{"compound": "elementary step Al(CH3)2* + * → Al(CH3)* + CH3* on Al-terminated RuAl(100)", "method": "rev-vdW-DF2", "remark": "this method puts whole depositions too far uphill", "ΔE of reaction with adsorbates at infinite separation [eV]": 0.34}
{"compound": "Al", "space_group": "Fm-3m", "system": "in shear on (001) along [100], other stresses relaxed", "method": "DFT (r2SCAN)", "remark": "past the first instability in r2SCAN", "shortest Al–Al bond length at peak stress among bonds present in the unstrained crystal [Å]": 2.67, "longest Al–Al bond length at peak stress (bonds as defined in the unstrained crystal) [Å]": 3.16}
{"compound": "gaseous SnOF2⁺", "system": "doublet, cation of: difluorooxotin", "method": "ωB97X-D3(BJ)", "harm. freq. (mode 1/6, ascending) [1/cm]": 126, "harm. freq. (mode 2/6, ascending) [1/cm]": 153, "harm. freq. (mode 3/6, ascending) [1/cm]": 154, "harm. freq. (mode 4/6, ascending) [1/cm]": 671, "harm. freq. (mode 5/6, ascending) [1/cm]": 744, "harm. freq. (mode 6/6, ascending) [1/cm]": 755}
{"compound": "amorphous In-Ga-Zn-O (In:Ga:Zn = 4:2:3)", "system": "In atom (with a share of the trapped electrons; neighbours O at 2.13, 2.31, 2.35 and 2.35 Å; nearest metal Zn at 2.99 Å; 1.78 Å from the defect) at an O vacancy (charge 0; the missing O was bonded to 3 In and 1 Zn; nearest metals In at 1.8 Å, Zn at 1.8 Å, In at 2.5 Å, In at 3.1 Å and Zn at 3.6 Å)", "method": "DFT (r2SCAN)", "remark": "such values missed their lab check, which had only other elements; a learned potential made the glass; the sign means little, as η is near 1", "QCC C_Q for In-115 [MHz]": -269, "EFG tensor asymmetry": 0.90}
{"compound": "Ru", "space_group": "No. 194", "system": "free-standing (0001) nanofilm (thickness 0.64 nm), slab of 3 atomic layers, ordered Cl adlayer (7.9 atoms/nm²) on the top surface", "method": "DFT (r2SCAN)", "remark": "not checked against measurements; the adsorbed atoms are so close that they probably repel and overlap", "surface binding energy per adsorbed Cl atom with respect to ½ Cl2 (negative if favourable, not ZPE-corrected) [eV]": -1.70}
{"compound": "ZrO2 in the tetragonal P42/nmc structure with Y replacing 6.25% of the cations, charge-balanced by vacancies on 1.56% of the O sites", "system": "epitaxially strained to the (111) plane of the polar phase at -2% biaxial strain, in its own lowest-energy orientation, single Zr30Y2O63 SQS", "method": "DFT (PBEsol)", "remark": "not checked against measurements", "calculated E_gap (counting any defect levels) [eV]": 4.0}
{"compound": "Si-Sn co-doped m-HfO2 (P21/c), 3.12 cat% Si and 3.12 cat% Sn", "system": "σ = 0, single SQS configuration, Hf30SiSnO64", "method": "r²SCAN+rVV10", "remark": "not checked against measurements", "calculated E_gap (counting any defect levels) [eV]": 4.3}
{"compound": "2H-MoS2", "space_group": "P63/mmc", "system": "vacancy of Mo next to a vacancy of S, 2H polytype, at the measured lattice, charge 0, atom: Mo with 5 S at 2.28 to 2.40 Å, 2.3 Å from the defect", "method": "DFT (r2SCAN)", "QTAIM atomic charge of Mo in the ground state [e]": 1.24}